DFT results

| Formula | Space group | Theory | Result |
|---|---|---|---|
| In2Ca9O12 | Cmcm | r²SCAN | shear modulus G 63 GPa; Young's modulus 161 GPa |
| W2PO8F | C2 | HSE06+D3 | magnetic moment 0.00 μ_B/atom |
| BaMgPO4F | P2_1/c | r²SCAN | density 3.79 g/cm3; formation energy ΔE_cp relative to the most competing phases 61 meV per atom; cohesive energy of the solid 5.57 eV/atom |
| Ti3C2O2 | R-3m | r2SCAN+rVV10 | magnetic moment 0.00 μ_B/atom |